RhTe on a SiGe(110) substrate was studied in r²SCAN with HSE06 band edges (remark: this method failed its lab check), where its electron barrier equals 0.73 eV and its hole barrier equals 0.31 eV.